First-principles data

Calculations on an adlayer of atomic N on Ni/Si-terminated NiSi(010) (axes b < a < c) (1.16 nm² cell) with harmonic free energies on optB88-vdW//rev-vdW-DF2 (remark: not checked against measurements; rough, and ignores reactions; a lower bound, as no denser layer was counted) yield a coverage in equilibrium with 10 Pa of N<sub>2</sub> at 200 °C of 6.9 per nm², a coverage in equilibrium with 10 Pa of N<sub>2</sub> at 300 °C of 6.9 per nm² and a coverage in equilibrium with 10 Pa of N<sub>2</sub> at 400 °C of 6.9 per nm².

With harmonic free energies on RPBE//rev-vdW-DF2, we obtain for Co/Si-terminated CoSi<sub>2</sub>(110) with an adlayer of N atoms (in-plane cell area 1.21 nm²) (remark: not checked against measurements; rough, and ignores reactions) a coverage in equilibrium with 10 Pa of N<sub>2</sub> at 200 °C of 0.0 per nm², a coverage in equilibrium with 10 Pa of N<sub>2</sub> at 300 °C of 0.0 per nm² and a coverage in equilibrium with 10 Pa of N<sub>2</sub> at 400 °C of 0.0 per nm².